Computed values

crystal & symmetry & method & result \\
\hline
W₂ErKO₈ & C2/c, No. 15 & r2SCAN meta-GGA & elastic constant (C44) 63.7 GPa; elastic constant (C55) 61.8 GPa; elastic constant (C66) 30.0 GPa; elastic constant (C15) -5.3 GPa; elastic constant (C25) 10.9 GPa; elastic constant (C35) 21.0 GPa \\
In₃Ag₃Mg & R3̄, No. 148 & r2SCAN meta-GGA & elastic constant (C15) 2.4 GPa \\
SrCaMgAg & F-43m & r2SCAN meta-GGA & elastic constant (C11) 38.2 GPa; elastic constant (C12) 21.3 GPa; elastic constant (C44) 11.0 GPa \\
Sn₁₂YCa₃ & P4/mmm, No. 123 & r2SCAN meta-GGA & elastic constant (C11) 79.8 GPa; elastic constant (C12) 38.8 GPa; elastic constant (C13) 38.6 GPa; elastic constant (C33) 81.2 GPa; elastic constant (C44) 31.1 GPa; elastic constant (C66) 29.1 GPa \\